Compound; Space group; System; Theory; Remark; Peak traction (in rigid separation) [GPa]; Opening at the peak traction [Å]
aluminum antimonide (AlSb); F4̄3m; (100) cleavage, cut between atomic planes 1.54 Å apart, with Al outermost on one side and Sb on the other; r2SCAN; not checked against measurements; 20.7; 0.8
InP; F-43m; cleavage on the (111) plane, cut between atomic planes 2.56 Å apart, with In outermost on one side and P on the other; r2SCAN; not checked against measurements; 15.7; 0.6